Calculated properties

As measured, SnS (Pnma) has a band gap of 1.08 eV (orthorhombic). alpha-SnS (Pnma) was studied in HSE, where its calculated band gap equals 1.16 eV.